Calculated properties

Ge2 Hf1 Ru2 (I4/mmm) / MS0 / V/N 16.1 Å^3/atom
CoI2, sheet, on the lattice of CdI2 / LDA / computed band gap 0.00 eV
Mn1 Si1 (Pm-3m) / GGA-PBEsol / near-Fermi-level density of states (DOS, window half-width ≈ 0.2 eV) 0.945 states/eV per atom / mean magnitude of the group velocity on the Fermi surface 4.108 10⁵ m/s / arithmetic mean of the Voigt and Reuss shear moduli 121.0 GPa / Hill-averaged Young's modulus 312.3 GPa / elastic tensor component C11 377.2 GPa / elastic tensor component C12 183.4 GPa
CdZn5S6 (R3), +1.5% uniaxial strain along [11-20] / SOGGA / effective mass of electrons 0.16 m₀
HgZn6Se7 (R3m) / HSE06 / V/N 24.0 Å^3/atom
C₂₉H₂₃OP (Cc), P = 2 GPa / HSE06+D3(BJ) / computed band gap 4.38 eV
Be2F3I (Cm), +1.5% uniaxial strain along [010] / rev-vdW-DF2 / V/N 19.2 Å^3/atom
Mo1 Re1 Te4 (Pmmn) / rev-vdW-DF2 / V/N 25.6 Å^3/atom
Al3 Ca3 O14 Sb1 Sn2 (P321) / MACE-MPA-0 (machine-learned potential) / bulk modulus K 92 GPa
C2 Co5 Ga1 (Immm), (001) in-plane biaxial strain of -0.5% / r²SCAN (remark: doubtful: it relaxed to a cell whose proportions differ from the given one's by over 8%) / near-Fermi-level density of states (DOS, window half-width ≈ 0.4 eV) 0.590 states/eV per atom / highest spin moment of any atom 1.781 μB / ΔE vs. the undeformed cell 0.505 meV atom⁻¹ / average in-plane normal stress (+ tensile, − compressive) -1.525 GPa
wurtz-stannite AgCd₂GaS₄, -4.5% biaxial strain parallel to (001), zero out-of-plane strain / DD-RSH-CAM / computed band gap 2.75 eV; vs experiment: unstrained AgCd2GaS4 (orthorhombic, Pmn21): optical gap 2.15 eV (300 K)
Cd1 H1 Li1 Se1 (R-3m), using the LiZnSeH cell parameters / r2SCAN+rVV10 / computed min. direct gap 2.835 eV
Pb3 S2 Te1 (C2/c) / r²SCAN / formation energy -0.58 eV per atom
Co4 Ir2 Ta1 V3 (Cmmm) / BEEF-vdW (remark: doubtful: it includes the strain energy of another functional's geometry) / formation energy -0.24 eV per atom
C2 O1 S1 Zr4 (R-3m) / GGA-PBEsol / computed band gap 0.00 eV
Co2 Ni3 (Cmmm) / BEEF-vdW / computed band gap 0.00 eV
FeNi5 (P-62m) / SevenNet-0 (machine-learned potential) / bulk modulus K 180 GPa
ordered CdS₀.₅Se₀.₅ (R3m) / rVV10 / density 6.079 g/cm³ / nearest-neighbor distance averaged over all atoms 2.817 Å / lattice parameter a 3.938 Å / lattice parameter c 20.49 Å / average Cd-site bond length (3 nearest neighbors) 2.816 Å
Ba1 O7 Si2 Zn2 (Cmcm) / mTASK / computed min. direct gap 6.087 eV
Hf2Zr2S7Se (P3m1) / mTASK / direction-averaged hole mass mh (harmonic mean) 0.370 m₀
Co1 Pt7 (Fm-3m), (001) in-plane biaxial strain of +2% / GGA-PBEsol (remark: doubtful) / near-Fermi-level density of states (DOS, window half-width ≈ 0.2 eV) 1.488 states/eV per atom
C₁₂H₁₂CrO₆ (R3), P = 1.5 GPa / r2SCAN+D3(BJ) (remark: doubtful: two programs disagree under rVV10) / effective mass of electrons 4.09 m₀
Cu2 Ge1 S3 Te1 Zn1 (Aem2) / optPBE-vdW / near-Fermi-level density of states (DOS, window half-width ≈ 0.4 eV) 0.095 states/eV per atom
NiSiP2 (P-4m2), C222 order / r²SCAN / near-Fermi-level density of states (DOS, window half-width ≈ 0.4 eV) 0.396 states/eV per atom / energy relative to the P-4m2 ordering 0.000 meV atom⁻¹